Formula	Symmetry	Case	Functional	Remark	Result	measured
tetragonal Mg4Rh5Ge	P4/mmm	-	PET-OMAD-S (machine-learned potential)	-	average volume per atom 14 Å^3/atom	-
orthorhombic Y7Pt2Se2	Imm2	-	r2SCAN	-	average volume per atom 26 Å^3/atom	-
cubic V15Rh	Pm-3m	-	r2SCAN	-	a 5.955 Å	-
Cu2CdSiS2Se2	P1	-	r2SCAN	-	average volume per atom 21 Å^3/atom	-
rhombohedral Ag4Al3(11-20) slab	R-3m	7.2 Å film	PBEsol	-	density of states within about 0.2 eV of the Fermi energy 0.337 states/eV per atom	-
orthorhombic HgP2	Pna21	-	r2SCAN	-	hole conductivity effective mass (directional harmonic mean) 0.433 mₑ	-
C40 VSi2	P6422	-	optB86b-vdW	doubtful: it includes the strain energy of another functional's geometry	heat of formation -0.5 eV per atom	formation enthalpy = -125.6 kJ/mol (hexagonal)
tetragonal HfTaSi	P4/nmm	-	r2SCAN	-	heat of formation -0.7 eV per atom	-